{"formula": "HfZr3S8", "sg": "P-42m", "xc": "r2SCAN+rVV10", "remark": "doubtful", "m_h* (harmonic average over directions) [m0]": 1.546}
{"formula": "Sn2CSiO8", "sg": "C2", "case": "under biaxial strain of +2% in the (100) plane", "xc": "DFT-PBE", "strain-induced change in total energy [meV per atom]": 1.133, "mean in-plane normal stress in the tension-positive convention [GPa]": 0.869}
{"formula": "ZnSnO2", "sg": "P-4m2", "xc": "DFT-PBE", "ΔH_f [eV per atom]": -1.06}
{"formula": "TiHf3O8", "sg": "P2/m", "case": "under biaxial strain of +1% in the (100) plane", "xc": "MACE-MPA-0 (machine-learned potential)", "strain-induced change in total energy [meV per atom]": 2.223, "mean in-plane normal stress in the tension-positive convention [GPa]": 2.910}
{"formula": "Sn3Ge5", "sg": "Cm", "xc": "PET-OMAD-S (machine-learned potential)", "volume [Å3/atom]": 27.1}
{"formula": "Au5Ca", "sg": "F-43m", "xc": "MACE-MPA-0 (machine-learned potential)", "volume [Å3/atom]": 20.3}
{"formula": "ScGaO3", "sg": "R32", "xc": "DFT-PBEsol", "theoretical direct band gap [eV]": 3.650}
{"formula": "CSi7", "sg": "P3m1", "xc": "DFT-PBEsol", "volume [Å3/atom]": 17.4}
{"formula": "TiGeSi2N4O2", "sg": "P1", "case": "+1.2% uniaxial strain along [010]", "xc": "DFT-PBEsol", "a [angstrom]": 5.070, "b lattice parameter [angstrom]": 5.493, "c-axis length [angstrom]": 5.417, "ρ [g cm⁻³]": 3.295, "average nearest-neighbor distance [angstrom]": 1.719, "smallest first-neighbour distance of oxygen [angstrom]": 1.647}
{"formula": "TaBiSn2O6", "sg": "Pmm2", "xc": "rev-vdW-DF2", "remark": "doubtful", "m_h* (harmonic average over directions) [m0]": 2.082}
{"formula": "Zn3MgO4", "sg": "Pmm2", "case": "ε_[100] = +1.6%, uniaxial", "xc": "DFT-PBE", "CBM effective mass [m0]": 0.20}
{"formula": "Cd3S2Se", "sg": "P3m1", "case": "external pressure of 3 GPa", "xc": "DFT-PBEsol", "volume [Å3/atom]": 24.7}
{"formula": "BaSiO3", "sg": "Amm2", "case": "under biaxial strain of +1% in the (001) plane", "xc": "DFT-PBEsol", "theoretical direct band gap [eV]": 3.275}
{"formula": "WTiCGe", "sg": "R3m", "xc": "PBE+rVV10L", "density of states N(E) averaged over approximately E_F ± 0.2 eV [states/eV per atom]": 0.631, "mean carrier speed at the Fermi energy [10⁵ m/s]": 4.294}
{"formula": "AuLi2KO2", "sg": "I4mm", "case": "ε_[110] = +1.5%, uniaxial", "xc": "DFT-PBE", "average strain perpendicular to the loading direction [%]": -0.185}
{"formula": "NbTiPb2O6", "sg": "P4/mmm", "xc": "DFT-PBE", "a [angstrom]": 4.030, "c-axis length [angstrom]": 8.057, "ρ [g cm⁻³]": 8.262, "average nearest-neighbor distance [angstrom]": 2.157, "smallest first-neighbour distance of titanium [angstrom]": 2.002, "maximum distance from Ti to its first-shell neighbors [angstrom]": 2.015}